Computed values

Compound  Symmetry  System  Theory  Remark  Result
Si3H8 adsorbed on Si-terminated MnP-type RhSi(011) (axes b < a < c) precovered with 4.4 CH2CHCH2 per nm²  -  1.58 nm² cell  r²SCAN+rVV10//rev-vdW-DF2  the same calculation in rev-vdW-DF2 missed its lab check on clean surfaces; an adsorbed state may be short-lived; it may split as it lands; it binds differently on the clean surface  adsorption energy relative to that on the clean surface (positive = destabilized) 0.86 eV
CH$_3$CH$_2$I* → CH$_2$CH$_2$I* + H* on acac-precovered Mo(110) (2.3 acac/nm²)  -  1.75 nm² cell, acac: acetylacetonate  harmonic transition-state theory on RPBE//rev-vdW-DF2  the layer has a lower arrangement that the search missed; the path may rise further; any barrier to entering the layer is left out; only an estimate, as no saddle converged; may be too fast, as any rise to the separated fragments isn't counted; a reactant or product has no intact minimum; further bonds break past the saddle  log10 of the reactive sticking coefficient at 300 °C, neglecting site blocking by the layer -13.7
amorphous CaMgSi$_2$O$_6$ network  -  reaction Si-O + HF → Si-F + H-O of one molecule with one Si-O bond, scission of one typical 1.67 Å bond, first shell of attacked Si: 4 O, of departing O: 2 Si + 1 Ca, O-centered angles involving this bond 88° and 111°  r²SCAN+rVV10  barely checked against measurements; a learned potential made the glass; other bonds change too; probably about 0.2 eV too low, to judge by coupled cluster on molecules; the search is unsure in glasses with a metal  relative TS energy ΔE$_{TS}$ (w.r.t. the gas-phase reactant and guest-free glass) 0.45 eV
fluorinated monoclinic HfO2(001), with 7.6 bridging F per nm²  -  surface Hf atom (bonded to 4 O and 2 F, and to Cl of the adsorbate; 1.0 Å below the adsorbate-free surface's top heavy atom) beside intact adsorbed BCl3, coverage 0.95 per nm²  r²SCAN+rVV10  one of several forms of this termination; the surface is metastable, as it has a lower form; partly dissociated, with a bond stretched by over 18%  min. Hf-O bond distance 2.03 Å; max. Hf-O bond distance 2.23 Å; min. Hf-F bond distance 2.08 Å; max. Hf-F bond distance 2.09 Å; Hf–Cl(ads) bond length 2.55 Å
amorphous Ga-Zn mixed oxide with a molar Ga-to-Zn ratio of 1:2  -  O atom (neighbours Ga at 1.82 Å (which has 4 O), Ga at 1.84 Å (4 O), Zn at 1.96 Å (3 O); 2.49 Å from the defect) at an O vacancy with one H 2.9 Å away (charge 0; as H on metal; the missing O was bonded to 1 Ga and 3 Zn; the metals nearest to the vacant site are Zn at 1.7 Å, Zn at 1.9 Å, Ga at 3.4 Å, Zn at 3.4 Å and Ga at 3.6 Å)  DFT-r2SCAN  a learned potential made the glass; this form is never the stable one in HSE06  s contribution to the local spin moment in the PAW sphere 0.005 electrons; n$_p$↑ − n$_p$↓ within the atomic PAW sphere 0.025 electrons
NiSi(010) surface step SiH$_3$N(CH$_3$)$_2$(ad) → SiH$_2$N(CH$_3$)$_2$(ad) + H(ad) (Ni/Si-terminated, cell edges b < a < c)  -  -  harmonic transition-state theory on rev-vdW-DF2  this method missed its lab check on barriers  log10 k$_f$(200 °C) in s⁻¹ 13.0; log10 k$_f$(300 °C) in s⁻¹ 13.1; log10 k$_f$(400 °C) in s⁻¹ 13.1; log10 k$_b$ (s⁻¹ per site, unit coverages) at 300 °C 7.0; log10 of the reaction probability per gas-surface collision at 300 °C 0.0
6-layer MoS$_2$ slab with the stacking sequence AbA BcB AbA BcB AbA BcB  -  sites labeled bottom to top, uppercase for anions and lowercase for cations  rev-vdW-DF2  not checked against measurements; this method probably binds layers somewhat too strongly  E$_b$ per interface 22.66 meV/Å^2
titanium carbide  Fm$\bar{3}$m  vacancy-mediated migration of scandium, Ti-site species + V_Ti pair, chemical-potential range cut off by elemental precipitation or spontaneous vacancies, stability against other compounds not imposed  DFT-r2SCAN  this method missed its lab check; an upper bound; a lower path may be missing; diffusion in real samples may be far faster  activation energy of diffusion with equilibrium vacancies, Ti-rich 10.80 eV; activation energy of diffusion with equilibrium vacancies, C-rich 10.00 eV
substitutional P on the W site in amorphous W$_{64}$B$_{20}$N$_{16}$  -  arithmetic mean over sites  DFT-r2SCAN  not checked against measurements; a learned potential made the glass; some hops don't start from their lowest state; some hops differ from the host atom's; only 2 sites gave a value; sites were chosen for an easy hop of the host's atom  binding energy of the solute–V_W pair at neighbouring sites (positive = bound) 0.01 eV; E$_a$(vacancy hop) − E$_a$(W self-hop), from barrier difference minus vacancy binding -0.60 eV
tungsten  Pm$\bar{3}$n  vacancy-mediated migration of titanium, substitutional on the W site, paired with V_W  PBEsol on r²SCAN geometries  the same calculation in r2SCAN missed its lab check on differences between solutes  E$_a$ for diffusion, equilibrium c$_v$ 6.63 eV; E$_a$ for diffusion at constant c$_v$ 2.88 eV
melt-quenched amorphous InGaZnO$_4$ (quench rate 3 K/ps)  -  hydroxyl's O at interstitial H (charge +1)  HSE06 ΔSCF on r²SCAN geometries  a learned potential made the glass; without the cell's charged background, about 0.2 eV higher per unit of positive charge; some sites include a lasting rearrangement of the glass  mean shift in O 1s core-electron binding energy (ΔCEBE) across 33 sites, measured from the oxygen average in the defect-free film 1.27 eV; lowest of 33 site-resolved oxygen 1s binding-energy shifts, with the oxygen mean in the defect-free film taken as zero 0.75 eV; shift in O 1s core-electron binding energy (ΔCEBE) from the O average of the film without defects, maximum of 33 sites 1.85 eV; average O 1s binding energy shift of the 3 O atoms coordinated by 2 In, with respect to the O average in the defect-free film 1.12 eV; mean O 1s binding-energy shift of the 5 sites coordinated by 2 In and 1 Zn, referenced to the mean for O in the defect-free film 1.55 eV; mean O 1s binding-energy shift of the 4 sites coordinated by 1 In and 1 Ga, referenced to the mean for O in the defect-free film 1.08 eV
amorphous Hf2Si2O5N2  -  reaction Si-N + HCl → Si-Cl + H-N of one molecule with one Si-N bond, at one 1.7 Å bond picked for a low transition state, with the attacked Si bonded to 3 O and 1 N, and the leaving N to 2 Si and 2 Hf at angles of 88°, 121° and 142° to the bond, with the molecule beside it, before it reacts  r²SCAN+rVV10  a learned potential made the glass  Bader charge on Si at the site of attack 3.22 e; AIM charge on the departing nitrogen atom -2.18 e; QTAIM charge of the molecule's Cl atom -0.51 e; net Bader charge on the transferring H 0.45 e
α-cristobalite SiO2(101) with 4.9 single silanols per nm²  -  adsorbed product of the step O-VO(OiPr)2* → O-VHO(OiPr)* + Me2C=O (earlier: VO(OiPr)3 binds at O-H and loses OiPr as iPrOH), coverage 0.61 per nm²  r²SCAN on r²SCAN+rVV10 geometries  the product may have lower forms  ΔE$_{vac}$ relative to the adsorbate-free surface -0.16 eV
carbon  Fd$\bar{3}$m  chromium at a substitutional site, charge 0, spin 1, about Td symmetry, nucleus: C with 4 C at 1.54 Å, 3.56 Å from the atom with the most spin, mean of 6 alike  DD-PBE0 on HSE06 geometries  -  isotropic HFCC for ¹³C 0.14 MHz; ¹³C anisotropic hyperfine parameter b (A∥ = a + 2b) 0.48 MHz; N↑ − N↓ in the atom's Voronoi cell 0.000 electrons
hydroxylated wurtzite ZnO(0001) (5.6 bridging OH nm⁻²)  -  reaction O-H* + Ti(OiPr)4 → O-Ti(OiPr)3* + iPrOH (first ligand exchange), lateral cell area of 1.08 nm²  ωB97M-V//r²SCAN+rVV10  r2SCAN+rVV10 missed its lab check on barriers; the polar slab has an unscreened field  overall energy barrier including desorption (largest rise from any state to a later one) 0.89 eV
amorphous SiO$_2$ with an amorphous HfO$_2$ overlayer  -  Hf atom (bonded to 8 O at 2.04 to 2.34 Å; 3.2 Å from the defect's centre; 2.0 Å into the amorphous HfO2 from the interface) at interstitial O (charge 0; 3.4 Å into the amorphous HfO2 from the interface) in a stack  HSE06 ΔSCF  atoms' shifts narrowly missed their lab check; one small model of the interface; the frozen core made Hf's shifts 21% too large in test molecules  Hf 4f binding energy shift relative to the average inside the defect-free amorphous HfO$_2$ 0.22 eV
polar Pca2_1 Hf$_{0.5}$Zr$_{0.5}$O$_2$(001) slab between the N faces of two TiN(111) electrodes shorted together  -  8 cation planes thick, ordered alloy, rock-salt TiN strained to fit the film, abrupt single-domain model, polarization counted from cubic fluorite, with 1 O added for each outermost cation at its top interface, polarized toward the top interface, planes counted from the interface that the polarization points away from  r²SCAN+rVV10  not checked against measurements; an electrode reconstructed  average Bader charge of the cations in cation plane 7 2.66 e; average Bader charge of the cations in cation plane 8 2.64 e
purple plague  Fm$\bar{3}$m  vacancy-mediated migration of yttrium, Al-site species + V_Al pair, chemical-potential range cut off by elemental precipitation or spontaneous vacancies, stability against other compounds not imposed  PBEsol on r²SCAN geometries  the same calculation in r2SCAN missed its lab check; may not be converged with the cell's size; diffusion in real samples may be far faster  activation energy of diffusion with equilibrium vacancies, Au-rich 1.65 eV; activation energy of diffusion with equilibrium vacancies, Al-rich 2.32 eV
Si(100)-p(2×2) + 6.8 I/nm², adsorbed on the bare buckled-dimer surface  -  removal of one surface atom as SiI(g), A = 1.18 nm² per surface cell  HSE06//r²SCAN+rVV10  not checked against measurements; an upper bound  removal energy at the easiest site found, with any ligands taken from the surface 5.12 eV
the reaction ZrCp2Cl2* + H* → ZrCp2Cl* + HCl* on Al-terminated D023-ZrAl3(110)  -  -  harmonic transition-state theory on RPBE//rev-vdW-DF2  the path's real top is probably higher; only an estimate, as no saddle converged  log10 of the forward rate constant in s⁻¹ at 200 °C, per site at unit coverages -5.6; log10 of the forward rate constant in s⁻¹ at 300 °C, per site at unit coverages -2.3; log10 of the forward rate constant in s⁻¹ at 400 °C, per site at unit coverages 0.1; log10 k$_b$ (s⁻¹ per site, unit coverages) at 300 °C 8.2
amorphous Ga-Zn mixed oxide with a molar Ga-to-Zn ratio of 5:1  -  O atom (bonded to 3 Ga; 2.26 Å from the defect) at interstitial H (charge -1; as a hydroxyl; nearest metals Ga at 2.2 Å, Zn at 2.5 Å, Ga at 2.5 Å, Ga at 2.7 Å and Ga at 3.1 Å)  DFT-r2SCAN  such values missed their lab check; a learned potential made the glass; metals trap two of the electrons; includes a lasting rearrangement of the glass  ¹⁷O QCC (C_Q) 4.79 MHz; electric-field-gradient (EFG) asymmetry η 0.52
bare Pt(111)  -  surface Pt atom (bonded to 9 Pt, and to B of the adsorbate; 0.1 Å above the adsorbate-free surface's top heavy atom; one of 2 alike) beside the adsorbed product of the step BCl3 → BCl2* + Cl*, coverage 0.94 per nm²  r²SCAN+rVV10  the program warned about the relaxation's electronic state; the product may have lower forms  shortest Pt-Pt bond distance 2.70 Å; longest Pt–Pt bond length 2.89 Å; Pt–B(ads) bond length 2.10 Å
NiCl(ads) on (Al,Ni)-terminated NiAl(110) with preadsorbed Al (12.8 nm⁻²)  -  lateral cell area: 0.94 nm²  rev-vdW-DF2  -  adsorbate net charge from Bader charge analysis -2.42 e; adsorption-induced work function change 0.35 eV; maximum harmonic vibrational wavenumber of the adsorbate 299 cm^-1
clean InAs(110) slab  -  O atom (in CH3O; bonded to C, and to In of the surface) of the adsorbed product of the step MeOH → OMe* + H* (MeOH dissociates at a bond to H), 0.64 nm⁻² coverage  HSE06 ΔSCF on r²SCAN+rVV10 geometries  not checked against measurements; the product may have lower forms  O 1s CLS (ref. O bonded to H and C in MeOH gas) -4.75 eV
MoBr4 adsorbed on Si-terminated tetragonal MoSi2(112) precovered with 6.5 Br per nm²  -  1.24 nm² cell  rev-vdW-DF2  the layer has a lower arrangement that the search missed; a rough estimate, and no saddle; the path's top lies elsewhere  penetration energy of the molecule through the preadsorbed layer vs. gas phase 1.76 eV
α-Ga2O3 (R-3c) with Sb on 3.12% of the Ga sites (1.3×10²¹ cm⁻³)  -  periodic array of neutral dopants, at the undoped r2SCAN lattice, no spin-orbit coupling  TASK on r²SCAN geometries  not checked against measurements; the conduction band edge is ill-defined  shift of the lowest split CBM level upon doping -1.868 eV; CB-edge spectral weight in the lowest split level 22 %; shift with doping of the next-to-lowest level of the split conduction band minimum (CBM) 0.320 eV; spectral weight (split conduction band edge, 2nd-lowest level) 77 %
aluminum nitride  -  complex of substitutional beryllium on the aluminum site and substitutional beryllium on the aluminum site, charge state -1, Cs symmetry  HSE06 at r²SCAN's lattice  -  average Be–N bond length (3 bonds) for the defect Be atom closer to its nearest N 1.720 Å; average distance to 3 neighbouring N atoms from the defect Be whose closest N is further away 1.800 Å
amorphous Ga-Zn mixed oxide with a molar Ga-to-Zn ratio of 1:1  -  Ga atom (neighbours O at 1.80, 1.81, 1.87 and 1.94 Å; nearest metal Zn at 3.11 Å; 3.86 Å from the defect) at an O vacancy holding one H (charge 0; as H on metal; the missing O was bonded to 2 Ga and 2 Zn; nearest metals Ga at 1.7 Å, Ga at 1.9 Å, Zn at 2.2 Å, Zn at 2.4 Å and Zn at 3.5 Å)  LAK on r²SCAN geometries  a learned potential made the glass; this form is never the stable one in HSE06  s contribution to the local spin moment in the PAW sphere 0.003 electrons; n$_p$↑ − n$_p$↓ within the atomic PAW sphere 0.004 electrons; atomic d spin population ρ$_d$ within the PAW radius 0.001 electrons
SiH$_4$* on Si-terminated NbSi$_2$(10$\bar{1}$2) precovered by CH$_3$O* at 7.8 nm⁻²  -  lateral cell area: 1.53 nm²  RPBE//rev-vdW-DF2  the same calculation in rev-vdW-DF2 missed its lab check on clean surfaces; the surface itself rearranges; an adsorbed state may be short-lived; it may split as it lands; it binds differently on the clean surface  adsorption energy relative to that on the clean surface (positive = destabilized) 0.31 eV
the reactant complex of the gas-phase reaction HfCp2Cl2 + Si(OSiH3)3 → HfCp2Cl + SiCl(OSiH3)3  -  doublet; second reactant: a molecular model of an E′ centre, which is a threefold Si with an unpaired electron; surface modeled: silica  ωB97X-D3(BJ)  -  ΔS with respect to the free reactants at 298 K and 1 bar -237.6 J/(mol K); additional inter-reactant Hf–Si bond distance 3.02 Å; MBO(Hf–Si) for the additional bond between reactants 1 and 2 0.40; Hirshfeld group charge Q of the atoms originating from the first reactant 0.17 e; net spin population (α − β) on the first reactant moiety 0.48
V_N–O complex near the SiO$_2$/GaN(1$\bar{1}$00) interface  -  GaN side of interface 1, d = 0.5 Å  DFT-r2SCAN  one site in one model; shallow levels aren't counted  q(E$_F$ = E$_{VBM}$), GaN 1 e; stable charge state at the CBM of GaN -1 e
monoclinic ZrO2  P21/c  Ga on Zr's site next to Ta on Zr's site, charge +1, spin 1/2, about C1 symmetry, nucleus: O with 3 Zr at 2.04 to 2.18 Å, 2.93 Å from the atom with the most spin  DFT-HSE06  a lower, rearranged state exists  isotropic ¹⁷O hyperfine constant A$_{iso}$ -3.80 MHz; anisotropic part b of the ¹⁷O hyperfine interaction (A∥ = a$_{iso}$ + 2b) -4.24 MHz; ¹⁷O quadrupole coupling constant -0.94 MHz; EFG asymmetry (V$_{xx}$ − V$_{yy}$)/V$_{zz}$ 0.50; N↑ − N↓ in the atom's Voronoi cell 0.023 electrons; atomic s spin population ρ$_s$ (PAW sphere) 0.001 electrons